| Formula | Space group | System | Theory | Remark | Total spin magnetic moment of the cell [Bohr magnetons] | Largest local spin magnetic moment μ$_{spin}$ [Bohr magnetons] |
|---|---|---|---|---|---|---|
| Mg$_2$GeO$_4$ | No. 55 | neutral V$_{Mg}$ defect, 28-atom cell | r2SCAN+D3(BJ) | - | 2 | 0.546 |
| Fr2AgInCl6 | Fm-3m | neutral In vacancy, 40-atom cell | r2SCAN+D4 | doubtful: the moment doesn't fit the electron count, so bands are partly filled on this k-mesh | 2 | 0.255 |